* hydroxylated monoclinic HfO2(-111), with 2.3 terminal OH and 2.3 bridging OH per nm², N atom (in C4H12N2Sn; bonded to 2 C and Sn) of the adsorbed product of the step O-H* + O-Sn(NMe2)3* → (O)2Sn(NMe2)2* + HNMe2 (earlier: Sn(NMe2)4 binds at O-H and loses NMe2 as HNMe2), coverage 0.76 per nm²: r²SCAN ΔSCF on r²SCAN+rVV10 geometries (remark: its lab check passed, but had no case like this; the product may have lower forms) core-level N 1s binding energy (from the vacuum level of the adsorbate-free surface, calibrated to one measured line) 403.55 eV
* β-Si3N4(0001) with 6.0 NH2 and 6.0 NH per nm², surface N atom (bonded to H and Si, and to Si of the adsorbate; accepting an H bond from N, donating an H bond to N; level with the adsorbate-free surface's top heavy atom) beside the adsorbed product of the step N-SiH2(NHtBu)* + NH2 → N-SiH(NH2)(NHtBu)* + H (earlier: SiH2(NHtBu)2 binds at N-H and loses NHtBu as tBuNH2), coverage 0.67 per nm²: r²SCAN ΔSCF on r²SCAN+rVV10 geometries (remark: its lab check passed, but had no case like this; the product may have lower forms) core-level N 1s binding energy (from the vacuum level of the adsorbate-free surface, calibrated to one measured line) 401.19 eV, core-level N 1s binding-energy shift (relative to the substrate's own line) 0.77 eV, initial-state part of the N 1s shift (relative to the substrate's own line) 0.31 eV, final-state (screening) part of the N 1s shift (relative to the substrate's own line) 0.46 eV